crystal & system & functional & remark & binding energy (positive if bound) relative to interstitial H 7.0 Å into the 4H-SiC (Fermi level at the VBM of 4H-SiC) [eV] & binding energy (positive if bound) relative to interstitial H 7.0 Å into the 4H-SiC (Fermi level at mid-gap of 4H-SiC) [eV] & binding energy (positive if bound) relative to interstitial H 7.0 Å into the 4H-SiC (Fermi level at the CBM of 4H-SiC) [eV] \\
\hline
C dangling bond with three Si neighbors and an added H atom near the polar 4H-SiC/SiO$_2$ interface & in the 4H-SiC, 0.9 Å away from interface 2 with SiO$_2$, C face (000$\bar{1}$) & r2SCAN & one site in one model; a lower structure may be missing; the same calculation in HSE06 missed its lab check & 2.94 & 4.24 & 2.01 \\